Calculated properties

Within HSE06, VIr2Zn(110) (space group P4/mmm) (slab thickness = 7.9 Å) is found to have a calculated bandgap energy of 0.00 eV. Ta substituting for V in VAl4O7 (space group Cmcm) (1 in 4) was studied in mBEEF (remark: doubtful: the run may have ended in a false, metastable or unconverged electronic or spin state), where its total spin moment m_s of the cell equals 8 Bohr magnetons. Au5Sn4 (space group I4/m) was studied in optB88-vdW, where its DOS near E_F (about ±0.2 eV) equals 0.420 states/eV per atom. Within HSEsol, Co5Ga4Al(110) (space group P4/mmm) (slab thickness = 8.0 Å) is found to have a DOS near E_F (about ±0.2 eV) of 0.384 states/eV per atom. Within r2SCAN+SOC, Pb replacing Hf (3-fold site) in Sc2Hf3N4 (space group P-3m1) (1 of 12 replaced) is found to have a DOS near E_F (about ±0.4 eV) of 0.267 states/eV per atom. Within PET-OMat-S (machine-learned potential), FeCoNi4 (space group P3m1) is found to have a polycrystalline shear modulus in the Voigt-Reuss-Hill approximation of 75.81 GPa, an E_VRH of 199.2 GPa, a C11 of 317.9 GPa, a C12 of 134.0 GPa, a C13 of 89.87 GPa and a C33 of 338.4 GPa. Ru2CoNi3(11-20) (space group P3m1) (slab thickness = 5.2 Å) was studied in r²SCAN, where its magnetic moment equals 0.83 Bohr magnetons per atom. Within GGA-PBEsol, a neutral Co-site vacancy (site 2 of 4) in TaNbCo8Al2 (space group P3m1) (36 atoms per supercell, pure elements as reference) is found to have an energy of formation of 2.21 eV. La2AgIn3(11-20) (space group P3m1) (slab thickness = 4.9 Å) was studied in r²SCAN, where its mean nearest-neighbour distance equals 3.002 Å, its film thickness measured between the outermost atomic centers equals 2.904 Å and its separation of the closest pair of atoms equals 2.895 Å. Within HSE06, CaYPTe (space group R3m) is found to have an a-axis length of 4.207 Å, a c of 21.34 Å, a calculated density of 4.380 g/cm³, a mean nearest-neighbour distance of 2.924 Å and a mean separation ⟨d⟩ between tellurium and its 6 closest neighbors of 3.158 Å. Within r²SCAN, NiSbO2(001) (space group C2221) (slab thickness = 9.8 Å) is found to have a magnetic moment of 0.25 Bohr magnetons per atom. Within GGA-PBEsol, VRh3(111) (space group Pm-3m) (slab thickness = 8.7 Å) is found to have an electron work function of 5.14 eV. A 2D sheet of Hf3TiS5Se3 (space group Cm) (1-layer-thick film) was studied in LDA, where its EA equals 5.63 eV. A neutral Ca interstitial in CaLa2Pd2 (space group P4/mbm) (30-atom cell) was studied in GGA-PBEsol, where its DOS near E_F (about ±0.4 eV) equals 0.871 states/eV per atom. A neutral Sn-site vacancy in IrPdZnSn (space group I-4m2) (32-atom supercell) was studied in HSE06, where its DOS near E_F (about ±0.4 eV) equals 0.234 states/eV per atom. A (010) film of Ni2SnSb (about 10 Å thick (on the ordered crystal's own axes), with Au for the outermost Sn) was studied in N12, where its calculated bandgap energy equals 0.00 eV.